{"compound": "short-circuited metal-insulator-metal stack (metal: Pt(111), insulator: wurtzite Al0.67Sc0.33N(0001))", "system": "8 cation planes thick, ordered alloy with zigzag chains of the rarer cation, fcc Pt strained to fit the film, abrupt single-domain model, with 1/3 N removed for each outermost cation at its top interface, polarized toward the top interface", "method": "TASK on r2SCAN+rVV10 geometries", "remark": "not checked against measurements", "Φ_n(top interface) − Φ_n(stoichiometric top interface) [eV]": -2.12}